Computed values

With GGA-PBEsol, we obtain for Cs3TaO4 in I-42m, No. 121 a formation energy from the elements of -2.25 eV atom⁻¹.
With r²SCAN, we obtain for Pb2VO4 in I4/mmm, No. 139 a formation energy from the elements of -1.82 eV atom⁻¹.